Calculated properties

Compound; Space group; System; Method; Result
C17H22B10; No. 2; external pressure of 2 GPa; r2SCAN+D3(BJ)-ATM; theoretical minimum direct energy gap 2.107 eV
Ga2HgSe2Te2; No. 1; -; HSE03; "theoretical minimum direct energy gap 1.366 eV; hole effective mass m_h* harmonically averaged over directions 0.267 m0"
InAsF6; R-3; -; GGA-PBEsol; theoretical minimum direct energy gap 3.294 eV
SSe5SiSn2; No. 156; in the unit cell of Sn2GeSSe5; LDA (VWN); theoretical minimum direct energy gap 0.435 eV
Al3As3InSb; No. 156; (0001) in-plane biaxial strain of -2%; AM05; theoretical minimum direct energy gap 0.563 eV
CdF3Na; No. 161; -2% [11-20] uniaxial strain; HSE06 hybrid DFT; "theoretical minimum direct energy gap 5.528 eV; median energy of optical transitions 15.11 eV; strain energy per atom 1.085 meV per atom; σ_uniaxial (tensile > 0) -1.064 GPa"
Ba3O6W; No. 225; external pressure of 15 GPa; HSE06 hybrid DFT; "theoretical minimum direct energy gap 4.050 eV; hole effective mass m_h* harmonically averaged over directions 0.653 m0"
Cd4GeO8Si; No. 10; (010) in-plane biaxial strain of +0.8%; PBE0-1/3; theoretical minimum direct energy gap 3.801 eV